DFT results

Task: estimate the PBE result for Y2Sc3In2N7 (space group Imm2).
Answer: formation energy from the elements -1.17 eV per atom

When LaLuO3 (perovskite, Pnma) is measured, the optical gap is 5.6 eV.
Task: estimate the HSEsol result for LaLuO3 (space group P3m1).
Answer: theoretical smallest direct gap 5.323 eV

Q: What does PBEsol give for Ge₂Si (space group P3m1, #156) (remark: without LO-TO splitting)?
A: The highest-frequency Γ mode without LO–TO splitting is 402 cm⁻¹.

Q: What does MACE-MPA-0 (machine-learned potential) give for NbV₂O₆ (space group P-3m1, #164)?
A: The G_VRH is 75.60 GPa, the Young's modulus (Voigt–Reuss–Hill average) is 203.7 GPa, the elastic constant C11 is 339.5 GPa, the elastic constant C12 is 155.4 GPa, the elastic constant C13 is 183.3 GPa and the elastic constant C33 is 279.8 GPa.

Q: What does rVV10 give for BN (space group P6₃/mmc, #194) (+3.6% biaxial (0001) strain at constant perpendicular cell length)?
A: The CBM effective mass is 0.54 m0.

Task: estimate the PBEsol result for IrNiSi2 (space group Pmn21).
Answer: electronic DOS in a window of about ±0.2 eV centered on the Fermi energy 0.179 states/eV per atom

Task: estimate the AM05 result for SnGe11 (space group P3m1) (remark: doubtful: it includes the strain energy of another functional's geometry).
Answer: formation energy from the elements 0.05 eV per atom

In experiments on Nb0.5Mo0.5 (alloy, bcc, Im-3m), the Debye temperature is 380 K (calorimetric).
Q: What does MS2 give for NbMo (space group Pm-3m, #221)?
A: The elastic constant C44 is 66.79 GPa, the ν (Hill average) is 0.330, the longitudinal acoustic velocity (polycrystalline average) is 5.995 km s⁻¹, the polycrystalline transverse sound velocity is 3.017 km s⁻¹ and the Debye temperature from elastic constants is 395.7 K.

Q: What does r2SCAN give for Hg6S2Se3Te (space group P3m1) (+2% biaxial strain in the (0001) plane, other dimensions held)?
A: The average nearest-neighbour interatomic distance is 2.670 Å, the minimum distance from Te to its nearest neighbors is 2.810 Å and the longest Te–neighbour distance in the first coordination sphere is 2.880 Å.

Task: estimate the r2SCAN result for CdBeZn₂Se₂Te₂ (space group Cmm2, #35).
Answer: volume per atom 25.5 Å³/atom

Q: What does PBEsol give for LiAgCl₂ (space group R-3m, #166) (+0.8% [1-100] uniaxial strain)?
A: The mean transverse strain ε_trans is -0.286 %.

Q: What does SevenNet-l3i5 (machine-learned potential) give for SnCSi₆ (space group P-42m, #111) (-1.5% biaxial strain parallel to (001))?
A: The volume per atom is 18.8 Å³/atom.

Task: estimate the MACE-MPA-0 (machine-learned potential) result for MnVC₂ (space group P-6m2, #187) (-1% [0001] uniaxial strain).
Answer: volume per atom 8.6 Å³/atom

Task: estimate the LDA result for Ni₂InAl₃ (space group Fmm2, #42) (remark: doubtful: it includes the strain energy of another functional's geometry).
Answer: formation energy from the elements -0.35 eV per atom

Q: What does LDA give for KLaSn₂O₆ (space group P4/mmm, #123)?
A: The theoretical band gap is 1.42 eV.

Task: estimate the AM05 result for Zr2TiVSi4 (space group Pmm2) (at 12 GPa).
Answer: electronic DOS in a window of about ±0.2 eV centered on the Fermi energy 0.483 states/eV per atom